Simulation summary

Crystal, Space group, Case, Theory, Remark, Result
clean GaN(10-10) surface, -, "etch step (*N)2(*NH)GaCl → the surface without it + GaCl(g) (GaCl leaving; once the site has reacted with 1 HCl), 0.99 nm² cell", r2SCAN+rVV10, not checked against measurements, reaction energy (to the separated products) 6.64 eV; desorption energy of the gaseous product 3.13 eV
InP, F-43m, "Be on In's site at the P core of the 30° Shockley partial, Burgers vector 1/6⟨112⟩, line along ⟨110⟩, glide plane (111), core structure: glide set, with its core atoms paired along the line, one defect per 16.7 Å of line", r2SCAN, "this method missed its lab check in Si; includes the potential of a charged line, which depends on the cell", "binding energy to the dislocation (positive if they attract, charge -1) 0.28 eV"
the gas-phase reaction H2O + SiH(OSiH3)3 → H2 + Si(OH)(OSiH3)3, -, second reactant: a molecular model of a hydride; surface modeled: silica, transition-state theory with Eckart tunneling on r2SCAN-D4//ωB97X-D3(BJ), not checked against measurements, "log10 of the rate constant in cm³ molecule⁻¹ s⁻¹ (100 °C, high-pressure limit) -30.6; log10 of the rate constant in cm³ molecule⁻¹ s⁻¹ (200 °C, high-pressure limit) -27.1; log10 of the rate constant in cm³ molecule⁻¹ s⁻¹ (300 °C, high-pressure limit) -24.7; log10 of the rate constant in cm³ molecule⁻¹ s⁻¹ (400 °C, high-pressure limit) -23.0"
amorphous InGaZnO4 (a-InGaZnO4), -, "O atom (bonded to 2 In and 1 Ga; 2.43 Å from the defect) at interstitial H (charge -1; as a hydroxyl; nearest metals Ga at 2.5 Å, In at 2.6 Å, Zn at 2.8 Å, Zn at 2.9 Å and In at 3.1 Å)", r2SCAN, "not checked against measurements; a learned potential made the glass; it may ionize in a larger cell; metals trap two of the electrons, and in HSE06 such forms are almost never as stable as charge +1; without the cell's charged background, about 0.2 eV higher per unit of positive charge; with the core hole its sign may differ", initial-state O 1s binding-energy shift (relative to its element's mean in the defect-free film) -0.09 eV; initial-state O 1s binding-energy shift (relative to the same atom without the defect) 0.04 eV
isolated neutral Rb–Rb diatomic system, -, "lowest electronic state found, spin-unrestricted", scalar-relativistic r2SCAN, -, net number of unpaired spins (3.5 Å apart) 0.00
clean Ge(001)-(2×1) under −1.5% biaxial strain, -, "reaction SiHCl3(g) → SiHCl2* + Cl* (dissociative adsorption; the two halves go to the two atoms of one dimer) at whichever two nearby dimer atoms give the lowest path (bare Ge and bare Ge), 2.48 nm² cell", rev-vdW-DF2//r2SCAN+rVV10, r2SCAN+rVV10 missed its lab check on barriers, activation barrier (from the adsorbed state) 0.41 eV; transition-state energy (relative to the separated reactants) 0.07 eV; reverse barrier 1.41 eV; overall barrier (largest rise from any state to a later one) 0.41 eV
theta-aluminum(III) oxide, -, "defect pair of a H interstitial and a H interstitial (H_i–H_i), in its lowest form at each charge", HSE06, not checked against measurements, lowest principal value of the elastic dipole (positive if it expands the crystal) (charge 0) 5.3 eV; middle principal value of the elastic dipole (positive if it expands the crystal) (charge 0) 6.2 eV; highest principal value of the elastic dipole (positive if it expands the crystal) (charge 0) 10.6 eV
Σ51 (1 1 10)[1-10] symmetric tilt grain boundary in bcc Mo, -, -, RPBE, the same calculation in r2SCAN missed its lab check, grain boundary energy 1.624 J/m²